Computed values

At the DFT (r2SCAN) level, Sc₃SiCP₂N (Pm) shows an average nearest-neighbor distance at the 2-coordinate Sc site of 2.196 Å.